r2SCAN-D4//PBE0-D3(BJ) run on gas-phase reaction Sb(NEt2)3 + NH3 → Sb(NH2)(NEt2)2 + HNEt2 (remark: not checked against measurements; the barrier from the reactants' complex may be much higher) finished: activation enthalpy at 298 K (one step, from separated reactants) = 59.1 kJ/mol
ωB97M-V//PBE0-D3(BJ) run on gas-phase reaction Al(NMe2)3 + H2S → Al(NMe2)2(SH) + HNMe2 (remark: not checked against measurements; the reactants first form a complex; the barrier from the reactants' complex may be much higher) finished: activation enthalpy at 298 K (one step, from separated reactants) = -8.1 kJ/mol, Gibbs energy of activation at 298 K and 1 bar (one step, from separated reactants) = 34 kJ/mol, Gibbs energy of activation at 500 K and 1 bar (one step, from separated reactants) = 64 kJ/mol, Gibbs energy of activation at 700 K and 1 bar (one step, from separated reactants) = 94 kJ/mol